Computed values

Compound  Symmetry  System  Theory  Work function [eV]
Mn5FeCo6  Cmmm, orthorhombic  (010) surface, 17.9 Å thick layer  HSE06 hybrid DFT  3.9
CoMoAs2  P63/mmc  (10-10) surface, 11.8 Å film  HSE06 hybrid DFT  4.9
CoCu2Al4  Cm, monoclinic  (010) surface, 6.9 Å thick layer  r2SCAN meta-GGA  4.2
Ca3Pd2Ag  P4/mmm  (110) surface, 7.5 Å film  DFT (PBEsol)  3.1